| Compound | Space group | Functional | Remark | Volume [Å³ per atom] |
|---|---|---|---|---|
| Rh2Pt3 | I4/mmm, tetragonal | r2SCAN | - | 14.7 |
| YRhZn | P-62m, hexagonal | MACE-MPA-0 (machine-learned potential) | - | 19.2 |
| Ta3Se12I | P4/mnc, tetragonal | r2SCAN | - | 28.3 |
| MgPt4Ni4 | I4/mmm | vdW-DF2 | - | 14.9 |
| TlTaSe3 | Pnma | HSE06 | - | 27.2 |
| Na3Sr2CaSb2Bi | Amm2, orthorhombic | PBEsol | - | 30.5 |
| Mg2ScAs2 | P-3m1, trigonal | r2SCAN | - | 20.8 |
| ScMg2Cu2 | P-1, triclinic | r2SCAN | - | 18.4 |
| TiCo2Al5 | I4/mmm, tetragonal | EAM (force field) | doubtful: it relaxed to a cell whose proportions differ from the given one's by over 8% | 15.3 |
| Co2Al3 | P-3m1, trigonal | BEEF-vdW | - | 13.7 |
| PbSn4Se5 | C2/m, monoclinic | MACE-MPA-0 (machine-learned potential) | - | 28.2 |
| NbF4 | I4/mmm | r2SCAN+rVV10 | - | 12.9 |
| NbRuP | Pnma, orthorhombic | r2SCAN | - | 14.1 |
| In3Ga2AsNSb3 | P1, triclinic | N12 | - | 26.1 |
| Na3SeH | Pm-3m | r2SCAN | - | 18.2 |
| Cd2Hg2SiGeSe8 | C2, monoclinic | MACE-MPA-0 (machine-learned potential) | - | 28.1 |